DFT results

The (001) surface of SrCuO2 (space group Cmcm) (ending in SrCuO2 over SrCuO2) was studied in r²SCAN, where its depth of empty surface states below the conduction band minimum equals 0.31 eV and its mean in-plane tensile surface stress equals 1.6 N/m.